First-principles data

amorphous InGaZnO4 (cooled at 3 K/ps), O atom (bonded to 1 In, 1 Ga and 2 Zn at 1.84 to 2.24 Å), defect-free, quenched sample 3
functional: HSE06 on r2SCAN geometries
remark: such values missed their lab check; a learned potential made the glass
¹⁷O QCC (C_Q): -2.97 MHz

Ni at the Σ5 (310)/[001] symmetric tilt GB in body-centred cubic Mo, one impurity atom per 0.78 nm²
functional: PBEsol
remark: only its sign in r2SCAN was checked against measurements
change in Griffith work of interfacial separation per solute atom (Rice-Wang, negative if embrittling), solute at the energetically preferred site on either fracture surface: -0.75 eV

normal Si-O bond near the amorphous SiO₂/amorphous InGaZnO₄ interface (model 2), 2.1 Å into the amorphous SiO2 from interface 1, total charge 0, reaction: Si-O + a free H atom → Si• + H-O
functional: HSE06
remark: one path at one site in one model; an end point may not be fully relaxed; a higher saddle may be missing; more than one step, with one saddle converged; not checked against measurements
energy of the transition state relative to the neutral site alone and a free H atom: 0.98 eV

the aqueous cleavage of the Si-Si bond of SiH2F-SiH3 (a cluster model of silicon) by OH⁻, 3 further explicit waters, etchant at 1 mol/L, associative path
functional: ωB97M-V/SMD//B3LYP-D4
remark: this method missed its lab check; in ωB97M-V/SMD it lies below a neighboring minimum, so is no barrier from that side
Gibbs energy ΔG of transition state 3 (hydrogen transfer step) with respect to infinitely separated reactants at 25 °C: -13.0 kJ/mol

aqueous conversion of [NbOCl(OH)3(H2O)]⁻ (distorted octahedral, singlet) to [NbOCl(OH)3]⁻ (square pyramidal, singlet), water gained or lost referenced to the liquid
functional: LC-ωPBE-D3(BJ)/SMD//B3LYP-D4 with no outer waters
remark: not checked against measurements
ΔG⦵ at 25 °C: -4.3 kJ/mol

SiMe2Cl2 adsorbed on bare RuAl(110), coverage 1.00 per nm², reacted: split into SiC2H6 (on Ru) and 2 × Cl (on Al and Ru), 2 Si-Cl bonds opened
functional: vdW-DF2
remark: the same calculation in r2SCAN+rVV10 missed its lab check; other products may be lower
E_ads for reactive adsorption from the gas phase (negative if exothermic): -1.30 eV

Si–O bond cleavage in Si(OSiH₃)F₂-OSiH₃ (a cluster model of SiO₂) by H₂PO₄⁻ in aqueous solution, plus 3 explicit H2O, etchant conc. 1 M, proceeding associatively
functional: r2SCAN-D4/SMD//B3LYP-D4
remark: this method missed its lab check
Gibbs free energy at 25 °C of the fifth transition structure (breaking Si–O bond) referenced to the infinitely separated reactants: 38.0 kJ/mol
Gibbs free energy change from the separated reactants to the product complex at 25 °C: 14.8 kJ/mol

Br atom loss from gaseous NClBr to form NCl
functional: PBE0-D3(BJ)//ωB97X-D3(BJ)
remark: not checked against measurements
bond dissociation energy at 0 K: 1.49 eV